1. Fe2Au6Cu (C2/m, no. 12): DFT (LDA) (remark: doubtful: it includes the strain energy of another functional's geometry) formation enthalpy 0.14 eV/atom